DFT results

Br1 La1 Ni1 O6 (space group #149) (at the lattice parameters of LaNiO6I) was studied in CHGNet 0.3.0 (machine-learned potential), where its elastic stiffness coefficient c44 equals 28.23 GPa, its νH equals 0.332, its longitudinal acoustic velocity (polycrystalline average) equals 4.917 km s⁻¹, its polycrystalline shear wave velocity equals 2.467 km s⁻¹ and its Debye temperature ΘD from the average sound velocity equals 343.5 K.
Within HSE06+D3, Zr2SnS6 (space group P-3m1) (-1.2% biaxial strain in the (0001) plane) is found to have a calculated direct gap Eg,dir of 2.405 eV, a hole conductivity effective mass (directional harmonic mean) of 0.404 mₑ, a strain energy of 3.613 meV/atom and an average in-plane stress (σxx + σyy)/2 (tensile > 0) of -2.033 GPa.
Within HSE12, PdNiCu3 (space group C2/c) (on the lattice of PdAuCu3) is found to have a calculated band gap of 0.00 eV.
Cu1 Ge2 Rb1 (space group #131) was studied in r²SCAN (remark: doubtful: it relaxed to a cell whose proportions differ from the given one's by over 8%), where its ΔEf equals 0.45 eV atom⁻¹.